Q: What does r2SCANh give for ZnSnO₂ [No. 12]?
A: The magnetic moment is 0.00 μB per atom.